Simulation summary

monoclinic LiBi3O6 [P2_1/c, monoclinic]
functional: r²SCANh
theoretical min. direct gap: 2.84 eV
theoretical E_g (with SOC): 2.72 eV
ρ: 8.97 g cm⁻³
formation energy with respect to competing phases: 50 meV per atom